Compound & Theory & Remark & Thermochemical threshold energy at 0 K [eV] \\
\hline
GeH$_2$⁺ (weakly bound adduct) + Br⁻ channel in electron-impact dipolar dissociation of gas-phase GeH$_2$Br & CCSD(T)//ωB97X-D3(BJ) & not checked against measurements & 8.01 \\